Computed values

r2SCAN meta-GGA predicts that Ca4Al6O13 in I-43m has a hole Fröhlich coupling constant of 15 and a Fröhlich coupling constant αe of 2.4.
r2SCAN+rVV10 gives FeVSe2 in P-4m2 (at 300 K) a median speed of the phonons responsible for heat conduction along the hardest heat-flow direction of 1.1 km s⁻¹ and a median lifetime of phonons carrying heat along the worst-conducting direction of 60 ps.